DFT results

* the first transition state in the aqueous cleavage of the Si-O bond of SiF2-O in the ring SiF2O(SiH2O)2 (a cluster model of strained SiO2) by water (helped by H3PO4), 3 further explicit waters, etchant at 1 mol/L, associative path; at this point: Si-O forms: ωB97M-V/SMD//B3LYP-D4 Wiberg bond order (WBO) of the silicon–oxygen bond to the leaving group 0.70, central Si atomic charge (IAO) 2.00 e, IAO partial charge of the leaving oxygen atom -1.01 e, WBI(Si–O, forming) 0.25
* gas-phase reaction AsH2(OtBu) → AsH2(OH) + Me2C=CH2: transition-state theory on CCSD(T)//PBE0-D3(BJ) (remark: not checked against measurements) log10 k_uni (s⁻¹) in the high-pressure limit at 200 °C -12.4, log10 k_uni (s⁻¹) in the high-pressure limit at 300 °C -7.8, log10 k_uni (s⁻¹) in the high-pressure limit at 400 °C -4.5
* MgO (magnesium monoxide) (space group Fm3̄m), O vacancy, q = +2, without phonon-carrier scattering: HSE06 (partly with r2SCAN force constants) + T-matrix and Boltzmann transport (remark: the same calculation in r2SCAN missed its lab check on dopants that give free carriers; the defect's scattering is probably a little low; a lower structure may have been missed; this charge state may not be the stable one) defect concentration giving Δκ_L/κ_L,0 = −10% at 300 K 3.8e+19 cm⁻³, defect concentration giving Δκ_L/κ_L,0 = −50% at 300 K 5.7e+20 cm⁻³
* orthorhombic nickel monosilicide (space group Pnma), Nb_{Ni}–V_{Ni} pair, lowest-energy state along the hop path: r2SCAN (remark: a rival form or path lies close; not checked against measurements) V_rel 6.9 Å³
* amorphous InGaZnO4, O atom (bonded to 2 Ga and 2 Zn; to 1 Ga and 3 Zn without the defect; 3.64 Å from the defect) at interstitial H (charge -1; as a hydroxyl; nearest metals Zn at 2.4 Å, Ga at 2.5 Å, Ga at 2.5 Å, In at 2.7 Å and Zn at 3.2 Å): r2SCAN (remark: such values missed their lab check; a learned potential made the glass; metals trap two of the electrons, and in HSE06 such forms are almost never as stable as charge +1; includes a lasting rearrangement of the glass; the sign means little, as η is near 1) ¹⁷O C_Q 3.29 MHz, asymmetry η_Q of the quadrupole coupling tensor 0.93
* gas-phase reaction FeCpEt(CO)2 → FeEt(CO)2 + Cp: a collision-limit estimate on r2SCAN-D4//PBE0-D3(BJ) (remark: not checked against measurements) upper bound on log10(k∞/s⁻¹) at 200 °C -13.8, upper bound on log10(k∞/s⁻¹) at 300 °C -7.8, upper bound on log10(k∞/s⁻¹) at 400 °C -3.6
* amorphous TiO₂ with 4.1 OH/nm², MoO2Cl2 adsorbed on a full inhibitor layer of ethanol (bound by EtOH + OH* → C2H5O* + H2O; 4.1 per nm²), A = 1.46 nm² per cell: transition-state theory on optB88-vdW//r2SCAN+rVV10 (remark: not checked against measurements; one patch of a glass that a learned potential made; with estimated vibrations) Arrhenius parameter E_a of molecular desorption at 400 °C 1.06 eV, base-10 logarithm of the rate constant for desorption of the intact molecule in s⁻¹ at 250 °C 7.7, base-10 logarithm of the rate constant for desorption of the intact molecule in s⁻¹ at 400 °C 10.0, base-10 logarithm of the rate constant for desorption of the intact molecule in s⁻¹ at 550 °C 11.4
* aqueous conversion of [Sn(C2H4O7P2)(H2O)2]²⁻ (distorted seesaw, singlet, ligand bound by 2 phosphoryl O, protonated at alcohol O) to [Sn(C2H4O7P2)]²⁻ (trigonal pyramidal, singlet, ligand bound by 1 alcohol O and 2 phosphoryl O, protonated at phosphoryl O), balanced by liquid water; ligand, in any protonation state: 1-hydroxyethane-1,1-diphosphonate: PBE0-D3(BJ)/SMD//B3LYP-D4 with no outer waters (remark: not checked against measurements) standard Gibbs free energy change at 25 °C -15.8 kJ mol⁻¹
* hexagonal gallium mononitride, Pt_{Ga} center, charge 0, spin 3/2, about C3v symmetry, nucleus: Pt with 4 N at 2.09 to 2.10 Å, part of the defect and with the most spin: r2SCAN on HSE06 geometries (remark: transition-metal guests' couplings missed their lab check; much of the isotropic part may be the PAW potential's error; the orbital term is left out, and may be large; in a test radical the isotropic part was over 25% off the all-electron value) ¹⁹⁵Pt isotropic hyperfine constant -728 MHz
* extra H atom at an interstitial site in an m-ZrO₂(010) stack between TiN(001) electrodes, O-enriched by 5.5 per nm², 2.0 Å from the outermost atomic plane of the electrode at interface 1, 9.2×10¹³ cm⁻²: PBEsol (remark: one site in one model; only its sign was checked against measurements) shift of the metal/oxide barrier for electrons (positive toward higher effective work function) -0.09 eV
* diamond cubic elemental silicon (space group Fd3̄m), Nbᵢ center, charge 0, spin 1/2, about C3v symmetry, nucleus: Si with 4 Si at 2.32 to 2.48 Å and 1 Nb at 2.46 Å, 2.46 Å from the atom with the most spin, mean of 3 alike: PBEsol on HSE06 geometries (remark: sensitive to the k-mesh) N↑ − N↓ in the atom's Voronoi cell 0.023 electrons
* a-InGaZnO (In:Ga:Zn = 1:4:1), O atom (bonded to 1 In and 2 Ga; 3.11 Å from the defect) at an O vacancy holding one H (charge -1; as H on metal; the missing O was bonded to 1 In and 2 Ga; nearest metals Ga at 1.7 Å, In at 1.8 Å, Ga at 2.3 Å, Ga at 3.2 Å and Ga at 3.3 Å): r2SCAN (remark: such values missed their lab check; a learned potential made the glass; metals trap two of the electrons, and in HSE06 such forms are almost never as stable as charge +1) ¹⁷O C_Q 3.96 MHz, asymmetry η_Q of the quadrupole coupling tensor 0.15
* amorphous GaZnO_x (Ga/Zn = 1/1), Ga atom (bonded to 4 O; 3.40 Å from the defect) at an O vacancy holding one H (charge -1; as H on metal; the missing O was bonded to 1 Ga and 3 Zn; nearest metals Ga at 1.5 Å, Zn at 1.7 Å, Zn at 1.8 Å, Zn at 2.0 Å and Ga at 3.3 Å): r2SCAN (remark: not checked against measurements; a learned potential made the glass; metals trap two of the electrons, and in HSE06 such forms are almost never as stable as charge +1; without the cell's charged background, about 0.2 eV higher per unit of positive charge; with the core hole its sign may differ) initial-state contribution to the Ga 1s binding energy shift from the average over Ga atoms in the defect-free film -0.23 eV, Ga 1s binding energy shift in the initial-state approximation, relative to the same atom without the defect 0.02 eV
* amorphous GaZnO_x (Ga/Zn = 5/1), O atom (bonded to 3 Ga; 3.27 Å from the defect) at an O vacancy (charge 0; the missing O was bonded to 3 Ga; nearest metals Ga at 1.6 Å, Ga at 1.6 Å, Ga at 2.3 Å, Ga at 3.3 Å and Ga at 3.7 Å): r2SCAN (remark: such values missed their lab check; a learned potential made the glass) ¹⁷O C_Q 6.11 MHz, asymmetry η_Q of the quadrupole coupling tensor 0.20
* the reaction CH3NH2* → CH2NH2* + H* on Al-terminated Al3Ta(110): harmonic transition-state theory on RPBE//rev-vdW-DF2 (remark: a lower minimum than the products' lies just after the saddle) log10 of the backward rate constant in site⁻¹ s⁻¹ at 300 °C and unit coverages 2.7
* ScSi (space group Cmcm), (130) surface, outer planes as cut: Sc/Si/Si/Sc at depths of 0.0/0.4/1.7/2.1 Å, axes: 4.0 × 9.9 × 3.7 Å: rev-vdW-DF2 (remark: not checked against measurements) surface energy σ 2.3 J m-2